First-principles data

## In5PAs4 in R3m
PET-OMat-S (machine-learned potential) results
remark: without LO-TO splitting
highest phonon wavenumber at q = 0 (without LO–TO splitting): 294 cm^-1

## Ti3MoN2 in Imm2
PET-OMat-S (machine-learned potential) results
remark: without LO-TO splitting
highest phonon wavenumber at q = 0 (without LO–TO splitting): 633 cm^-1

## MnCo2Ni in Pmm2
MEAM (force field) results
remark: without LO-TO splitting
highest phonon wavenumber at q = 0 (without LO–TO splitting): 286 cm^-1

## HgZnS2 in P3m1
GGA-PBEsol results
remark: without LO-TO splitting
highest phonon wavenumber at q = 0 (without LO–TO splitting): 325 cm^-1

## VCoSi in F-43m
GGA-PBE results
remark: without LO-TO splitting
highest phonon wavenumber at q = 0 (without LO–TO splitting): 358 cm^-1

## Al2AsSb in R3m
MACE-MPA-0 (machine-learned potential) results
remark: without LO-TO splitting
highest phonon wavenumber at q = 0 (without LO–TO splitting): 332 cm^-1

## TiCrSe2 in P-3m1
PET-OMat-S (machine-learned potential) results
remark: without LO-TO splitting
highest phonon wavenumber at q = 0 (without LO–TO splitting): 235 cm^-1

## ZrPtSi2 in Pmn21
MACE-MPA-0 (machine-learned potential) results
remark: without LO-TO splitting
highest phonon wavenumber at q = 0 (without LO–TO splitting): 315 cm^-1

## WGeSi in I4mm
GGA-PBE results
remark: without LO-TO splitting
highest phonon wavenumber at q = 0 (without LO–TO splitting): 360 cm^-1

## PtNiGeSi in Pmn21
MACE-MPA-0 (machine-learned potential) results
remark: without LO-TO splitting
highest phonon wavenumber at q = 0 (without LO–TO splitting): 329 cm^-1

## AlTaTe4 in P2/m
PBE+D3(BJ) results
remark: without LO-TO splitting
highest phonon wavenumber at q = 0 (without LO–TO splitting): 280 cm^-1

## VWN2 in Imm2
PET-OMat-S (machine-learned potential) results
remark: without LO-TO splitting
highest phonon wavenumber at q = 0 (without LO–TO splitting): 655 cm^-1

## Ta2Nb3N5 in Amm2
PET-MAD-S 1.6 (machine-learned potential) results
remark: without LO-TO splitting
highest phonon wavenumber at q = 0 (without LO–TO splitting): 747 cm^-1

## Mg4AlSb in R-3m
GGA-PBEsol results
remark: without LO-TO splitting
highest phonon wavenumber at q = 0 (without LO–TO splitting): 313 cm^-1

## MnFe3 in Cmmm
PET-OMat-S (machine-learned potential) results
remark: without LO-TO splitting
highest phonon wavenumber at q = 0 (without LO–TO splitting): 307 cm^-1

## MoRuNi in C2/m
MACE-MPA-0 (machine-learned potential) results
remark: without LO-TO splitting
highest phonon wavenumber at q = 0 (without LO–TO splitting): 199 cm^-1

## ZnGeBr6 in R3
PBEsol+D3 results
remark: without LO-TO splitting
highest phonon wavenumber at q = 0 (without LO–TO splitting): 242 cm^-1

## GaAlNP in P3m1
PET-OMat-S (machine-learned potential) results
remark: without LO-TO splitting
highest phonon wavenumber at q = 0 (without LO–TO splitting): 672 cm^-1

## BaSrCuO3 in Imm2
SevenNet-0 (machine-learned potential) results
remark: without LO-TO splitting
highest phonon wavenumber at q = 0 (without LO–TO splitting): 466 cm^-1

## WMoSi4 in C2/m
GGA-PBE results
remark: without LO-TO splitting
highest phonon wavenumber at q = 0 (without LO–TO splitting): 427 cm^-1

## PtCoOSe in R3m
PET-OMAD-S (machine-learned potential) results
remark: without LO-TO splitting
highest phonon wavenumber at q = 0 (without LO–TO splitting): 663 cm^-1

## NaAu2CdGe2 in Imm2
PET-OMat-S (machine-learned potential) results
remark: without LO-TO splitting
highest phonon wavenumber at q = 0 (without LO–TO splitting): 180 cm^-1

## Sc4AlN5 in C2/m
r2SCAN meta-GGA results
remark: without LO-TO splitting
highest phonon wavenumber at q = 0 (without LO–TO splitting): 673 cm^-1

## PbCdSeTe in R3m
PET-OMat-S (machine-learned potential) results
remark: without LO-TO splitting
highest phonon wavenumber at q = 0 (without LO–TO splitting): 126 cm^-1